According to PBE+D3(BJ), a chlorine-for-selenium substitution (ClSe) (site 2 of 3) in ordered WS₀.₅Se₁.₅ [P3m1] (1 in 12) (remark: doubtful: the cell may not be fully relaxed) has a substitutional energy of 1.12 eV.
According to PBE+D3, AgPS₃(110) [C2/m] (22.6 Å film) has a conduction band minimum below the vacuum level of 4.31 eV.
According to PBE+D3(BJ), a sheet of CuAlI4 [C2/m] (3 layers) has a conduction band minimum below the vacuum level of 4.26 eV.
At the PBEsol level, a silver-for-zinc substitution (AgZn) in Mg₂ZnO₃ [P3̄m1] (1 in 4) shows a lattice constant a of 3.019 Å, a lattice parameter c of 7.390 Å, a mean distance between the dopant and its 6 nearest neighbours of 2.248 Å and a ΔV_atom/V_atom of 2.608 %.